crystal	symmetry	system	theory	remark	result
P21/c monoclinic phase of ZrO2 with Y dopants at 6.25% of cation sites and charge-neutralizing O vacancies at 1.56% of sites	-	epitaxially strained to the (001) plane of the polar phase at 0% biaxial strain, in its own lowest-energy orientation, single Zr30Y2O63 SQS	DFT-LDA	not checked against measurements	mean strain-clamped static permittivity, electronic plus ionic 18.9; zero-frequency out-of-plane permittivity, strain-clamped, with the long axis along the film normal and an in-plane twofold axis 16.1; mean high-frequency relative permittivity 5.21; lowest principal low-frequency permittivity at constant strain, electronic plus ionic 15.9; intermediate principal clamped static permittivity ε^S 19.9; maximum principal static dielectric constant, strain-clamped 21.0
electron-induced dipolar dissociation of gaseous HfI3 into I⁻ and HfI2⁺	-	-	CCSD(T)//ωB97X-D3(BJ)	not checked against measurements	reaction threshold energy from thermochemistry at 0 K 7.96 eV
diamond-cubic germanium	No. 227	H on a lattice site, 1×10²⁰ cm⁻³ defects in the -3 charge state, H displaced on relaxation into an interstitial–vacancy-like pair, without phonon–carrier scattering	r²SCAN + T-matrix and Boltzmann transport	this method missed its lab check on dopants that give free carriers; rough, as its electronic state depends on the k-points; rough, as an atom is too loosely held to be harmonic; sensitive to a small gap between the defect's levels	avg. phonon-defect scattering rate (ΔM only, f = 0.5 THz) 0.010 ns⁻¹; avg. phonon-defect scattering rate (ΔM only, f = 1 THz) 0.16 ns⁻¹; avg. phonon-defect scattering rate (ΔM only, f = 1.5 THz) 0.89 ns⁻¹; avg. phonon-defect scattering rate (ΔM only, f = 2 THz) 4.9 ns⁻¹; avg. phonon-defect scattering rate (ΔM only, f = 3 THz) 33 ns⁻¹; avg. phonon-defect scattering rate (ΔM only, f = 4 THz) 54 ns⁻¹
tungsten (110) substrate carrying an adsorbed layer of atomic silicon	-	periodic surface cell of 1.14 square nanometres	rev-vdW-DF2	-	work function at an adsorbate density of 10.5 nm⁻² 5.20 eV; mean Bader partial charge summed over each adsorbate, at 10.5 adsorbates per square nanometer -0.13 e; work function at an adsorbate density of 14.1 nm⁻² 5.25 eV; mean Bader partial charge summed over each adsorbate, at 14.1 adsorbates per square nanometer -0.09 e; work function at an adsorbate density of 16.7 nm⁻² 4.86 eV; mean Bader partial charge summed over each adsorbate, at 16.7 adsorbates per square nanometer -0.10 e
aqueous conversion of [SiO(C2H3NO2)(OH)2]²⁻ (tetrahedral, singlet, ligand bound by 1 O on N) to [Si(C2H3NO2)(OH)4]²⁻ (trigonal bipyramidal, singlet, ligand bound by 1 O on N)	-	balanced by liquid water; ligand, in any protonation state: acetohydroxamate	ωB97M-V/SMD//B3LYP-D4 with 12 explicit outer waters and a learned potential's vibrations	not checked against measurements; unsure by about 10 kJ/mol	standard Gibbs free energy change at 25 °C 26.0 kJ mol⁻¹
gas-phase reaction BMe2(OSiH3) → BMe(OSiH3) + Me	-	-	PBE0-D3(BJ)	-	R(B-C_LG) in the reactant, LG = leaving group 1.575 Å; total Mayer-Wiberg bond order to the leaving ligand 1.00; compliance-based force constant of the bond that breaks 357 N/m; Q_Bader(L), L = leaving ligand, reactant geometry -0.67 e; vertical electronic dissociation energy (unrelaxed fragments) 481 kJ mol⁻¹
3C-gallium phosphide	-	P vacancy, charge +2, spin 1/2, about C3v symmetry, nucleus: Ga with 4 P at 2.35 to 2.40 Å, 3.66 Å from the atom with the most spin, mean of 6 alike	HSE06 hybrid DFT	this charge is never the stable one; the isotropic part lacks core polarization	⁶⁹Ga isotropic hyperfine coupling 23.3 MHz; axial hyperfine coupling constant b of ⁶⁹Ga (with A∥ = a + 2b) 1.44 MHz
gas-phase dissociation ZnMe(NEt2)⁺ → Zn(NEt2)⁺ + CH3	-	-	ωB97M-V//ωB97X-D3(BJ)	not checked against measurements	D(0 K) 3.23 eV
gas-phase reaction AuMe3(CO) → AuMe3 + CO	-	-	a collision-limit estimate on PBE0-D3(BJ)	not checked against measurements	maximum possible log10 k∞ at 200 °C, k∞ in s⁻¹ 6.3; maximum possible log10 k∞ at 300 °C, k∞ in s⁻¹ 8.3; maximum possible log10 k∞ at 400 °C, k∞ in s⁻¹ 9.8
hydrogen interstitial defect in a-Ga-Zn-O, Ga/Zn = 1/5	-	-	HSE06 (relaxed in HSE06)	a learned potential made the glass; the activation energy is too high, to judge by measurements	std. dev. over samples of the long-range hopping barrier from the deepest site, charge +1 0.18 eV
gas-phase reaction Si(CH3)2(N(CH3)2)2 + SiF(OH)(OSiH3)2 → Si(CH3)2(N(CH3)2)(OSiF(OSiH3)2) + HN(CH3)2	-	second reactant: a molecular model of a silanol beside a fluoride; surface modeled: silica	transition-state theory with Eckart tunneling on ωB97M-V//ωB97X-D3(BJ)	not checked against measurements; part of the path wasn't followed, so the barrier may be higher	log10 of the per-collision reaction probability at 100 °C in the high-pressure limit -11.5; log10 of the per-collision reaction probability at 200 °C in the high-pressure limit -11.0; log10 of the per-collision reaction probability at 300 °C in the high-pressure limit -10.6; log10 of the per-collision reaction probability at 400 °C in the high-pressure limit -10.3
InGaZnO4 (amorphous)	-	O atom (bonded to 2 Ga and 2 Zn; to 1 Ga and 2 Zn without the defect; 3.22 Å from the defect) at an O vacancy (charge +2; the missing O was bonded to 3 In and 1 Ga; nearest metals Ga at 2.1 Å, In at 2.3 Å, In at 2.4 Å, In at 2.5 Å and Zn at 3.1 Å)	LAK on r²SCAN geometries	such values missed their lab check; a learned potential made the glass; includes a lasting rearrangement of the glass	¹⁷O quadrupolar coupling constant C_Q 2.99 MHz
amorphous In-Zn oxide (In:Zn = 5:1)	-	In atom (bonded to 6 O; 2.80 Å from the defect) at interstitial H (charge +1; as a hydroxyl; nearest metals In at 2.4 Å, In at 2.5 Å, In at 2.6 Å, In at 2.8 Å and In at 3.3 Å)	HSE06 on r²SCAN geometries	such values missed their lab check, which had only other elements; a learned potential made the glass	nuclear quadrupole interaction constant C_Q(¹¹⁵In) 260 MHz
the gas-phase reaction Si(NMe2)3(NC4H8) → Si(NMe2)3 + NC4H8	-	NC4H8: pyrrolidino	a collision-limit estimate on r²SCAN-D4//PBE0-D3(BJ)	not checked against measurements	maximum possible log10 k∞ at 200 °C, k∞ in s⁻¹ -19.4; maximum possible log10 k∞ at 300 °C, k∞ in s⁻¹ -12.4; maximum possible log10 k∞ at 400 °C, k∞ in s⁻¹ -7.4
Si–Si bond rupture in aqueous medium with HF2⁻ as the etching species (silicon represented by the cluster SiH2(SiH3)–SiH3)	-	with 3 extra explicit water molecules and 1 M etchant, via an associative route	PBE0-D3(BJ)/SMD//B3LYP-D4	this method missed its lab check	relative Gibbs energy of the post-reaction complex (25 °C, separated reactants as zero) -32.0 kJ mol⁻¹
NiCl2(10-14)	-	top Ni atom (originally bonded to 5 Cl) carrying 2 H (the surface has 2 Cl fewer), 1.44 nm² cell	r²SCAN+rVV10	includes a rearrangement of the surface	atoms-in-molecules (AIM) Bader charge of Ni 0.55 e; total net charge on the ligands (Bader) -0.37 e; outward atomic displacement of Ni -0.35 Å; shortest Ni–surface bond length 2.20 Å; number of bonds anchoring the nickel atom to the surface that remain 2
V_O with added N near the a-Al2O3/a-InGaZn4O7 interface	-	a-Al2O3 side of interface 1, d = 5.2 Å	HISS	one site in one model; a nearby site is lower; a lower state of another sort isn't counted; includes a wider rearrangement of the stack; a lower structure may be missing; not checked against measurements	energy change on passivation, atoms exchanged with N2 molecules, Fermi level at midgap of amorphous InGaZn4O7 (negative if exothermic) 3.15 eV; passivation energy relative to NH3 less 3/2 H2, E_F at midgap of amorphous InGaZn4O7 (negative if exothermic) 4.38 eV
gas-phase reaction TeCl(OMe) → TeCl + OMe	-	-	ωB97M(2)//PBE0-D3(BJ)	not checked against measurements; spin-orbit coupling is treated only roughly	bond strength as the dissociation enthalpy at T = 298 K 224.5 kJ mol⁻¹
amorphous InGaZnO_x (In/Ga/Zn molar ratio 10/1/1)	-	In atom (with a share of the trapped electrons; neighbours O at 2.03, 2.15, 2.16 and 2.29 Å; nearest metal In at 3.01 Å; 1.93 Å from the defect) at an O vacancy (charge 0; the missing O was bonded to 4 In; nearest metals In at 1.9 Å, In at 2.1 Å, In at 2.3 Å, In at 2.3 Å and In at 3.4 Å)	LAK ΔSCF on r²SCAN geometries	not checked against measurements; a learned potential made the glass	In 3d XPS binding energy shift vs. the mean over In atoms in the defect-free film -0.37 eV
clean ruthenium (0001) surface	-	reaction [C5H7O2]* + Ru(cymene)(chd) → [C5H7O2]Ru(cymene)* + chd (Ru(cymene)(chd) = (1,3-cyclohexadiene)(p-cymene)ruthenium) at a full inhibitor layer of acetylacetone (enol) (bound by Hacac → C5H7O2* + ½ H2; 2.5 per nm²), A = 1.57 nm², P = 10 Pa	transition-state theory on r²SCAN+rVV10	not checked against measurements; from a constrained structure, not a true saddle; other bonds change too; the products lie above the transition state; with estimated vibrations	log10 of the site-normalized net reaction rate in s⁻¹ at 150 °C, with competing channels neglected -25.2; log10 of the site-normalized net reaction rate in s⁻¹ at 250 °C, with competing channels neglected -20.4; log10 of the site-normalized net reaction rate in s⁻¹ at 350 °C, with competing channels neglected -17.1
unmodified Cu2O (111) surface	-	ordered monolayer of the carboxylic acid C11H5F17O2 (R-COOH → RCOO* + H*, R = 1H,1H,2H,2H-perfluorodecyl, H* on a surface anion), grafting density 2.15 molecules/nm², 2 per simulation cell	BEEF-vdW on rev-vdW-DF2 geometries	not checked against measurements; a non-stoichiometric surface may be more stable; protons moved, so the layer isn't quite the equation's product; includes a rearrangement of the surface	ΔE_rxn per molecule (vs uncoated surface + gas, negative if favourable) -2.05 eV
monoclinic hafnium oxide	No. 14	pair made of the F interstitial and an Al dopant on a Hf site, charge -1, spin 1/2, about C1 symmetry, nucleus: Hf with 7 O at 2.08 to 2.28 Å and 1 F at 2.12 Å, 2.19 Å from the atom with the most spin	DD-PBE0 on HSE06 geometries	this charge is never the stable one	N↑ − N↓ in the atom's Voronoi cell -0.013 electrons
(2×2) phase of fcc-site O on Ir(111) at 1/4 ML coverage	-	N atom (bonded to 2 C and Si) of intact adsorbed SiMe3(NMe2), areal coverage of 0.98 per square nanometer	r²SCAN on r²SCAN+rVV10 geometries	at best metastable, as a reacted form is lower	Bader effective charge of nitrogen in the ground state -1.52 e; Bader charge of N with the core hole (hole charge included) -1.35 e; gain in QTAIM electron population of the adsorbate due to the core hole (exaggerates the charge transfer) 0.51
gas-phase reaction Zr(OH)(OMe)3 → Zr(OMe)3 + OH	-	-	ωB97M(2)//PBE0-D3(BJ)	not checked against measurements	bond strength as the dissociation enthalpy at T = 298 K 517.1 kJ mol⁻¹
amorphous Al2O3 with 7.2 OH per 100 Å² of surface	-	reaction O-H* + Hf(NO3)4 → O-Hf(NO3)3* + HNO3, A = 1.11 nm², P = 10 Pa	transition-state theory on HSE06-D3(BJ)//r²SCAN+rVV10	not checked against measurements; one patch of a glass that a learned potential made; other bonds change too; the slab has a lower form	Arrhenius activation energy of the gaseous product's desorption step, 250 °C 0.43 eV; log10 of the desorption rate constant of the gaseous product in s⁻¹ at 250 °C 12.4
[Cu(NH3)4]⁺(aq)	-	tetrahedral, spin multiplicity 1	ωB97M-V/SMD//B3LYP-D4 with no outer waters	-	HOMO level -7.774 eV; E_LUMO (possibly a diffuse state) 0.833 eV; solvation energy from a continuum solvent model -204.4 kJ mol⁻¹; dipole moment μ about the centre of mass 0.02 D
amorphous InGaZnO_x (In/Ga/Zn molar ratio 5/1/6)	-	O atom (bonded to 2 In and 1 Zn; 2.84 Å from the defect) at an O vacancy (charge +2; the missing O was bonded to 2 In and 2 Zn; nearest metals Zn at 1.9 Å, In at 2.2 Å, In at 2.3 Å, Zn at 2.6 Å and Ga at 3.2 Å)	LAK on r²SCAN geometries	such values missed their lab check; a learned potential made the glass	¹⁷O quadrupolar coupling constant C_Q 4.34 MHz
Al2O3 on (001) silicon	-	mean line of the regular Al atoms inside the amorphous Al2O3 in a stack	r²SCAN ΔSCF on HSE06 geometries	one small model of the interface	Al 2p peak position in binding energy (zero at the Si VBM, one-point experimental calibration) 75.07 eV
orthorhombic ordered Hf0.5Zr0.5O2	No. 65	Sc dopant on a Hf site	DD-RSH-CAM	a lower state may be missing; this method missed its lab check on levels	zero-phonon line energy E_ZPL for capture of an electron by the defect with charge 0 5.03 eV; relaxation energy for electron capture in charge state 0 1.63 eV; mean phonon energy ħω for electron capture at q = 0 51 meV; lower limit of the Huang-Rhys parameter for electron capture at q = 0 32.0; classical energy barrier to non-radiative electron capture by the defect in charge state 0 1.77 eV; photoluminescence peak energy for radiative recombination of a conduction-band electron with the defect in charge state 0 3.40 eV
the gas-phase abstraction MoO2Br2 + SiH3 → MoO2Br + SiH3Br	-	-	ωB97M-V//ωB97X-D3(BJ)	this method missed its lab check on transition metals' reaction enthalpies	reaction enthalpy ΔH_r (298 K) -55.2 kJ mol⁻¹; reaction free energy ΔG at 100 °C and 1 bar -62.5 kJ mol⁻¹; reaction free energy ΔG at 200 °C and 1 bar -64.3 kJ mol⁻¹; reaction free energy ΔG at 300 °C and 1 bar -66.1 kJ mol⁻¹; reaction free energy ΔG at 400 °C and 1 bar -67.9 kJ mol⁻¹
alpha-quartz SiO2	P3221	interstitial O, charge +1, spin 1/2, about C1 symmetry, nucleus: O with 1 O at 1.31 Å and 1 Si at 1.78 Å, with the most spin	HSE06 hybrid DFT	-	integrated p spin density inside the atomic PAW sphere 0.397 electrons
amorphous Ta2O5 with 4.7 OH per 100 Å² of surface	-	reaction [C2H5O]* + Ru(tmm)(CO)3 → [C2H5O]Ru(tmm)(CO)2* + CO (Ru(tmm)(CO)3 = tricarbonyl(trimethylenemethane)ruthenium) at a full inhibitor layer of ethanol (bound by EtOH + OH* → C2H5O* + H2O; 4.7 per nm²), less one molecule per cell,, A = 1.27 nm², P = 10 Pa	transition-state theory on HSE06-D3(BJ)//r²SCAN+rVV10	not checked against measurements; an unconfirmed saddle; one patch of a glass that a learned potential made; the slab has a lower form; with estimated vibrations	log10 of the forward rate constant from the adsorbed state (s⁻¹) at 250 °C -6.1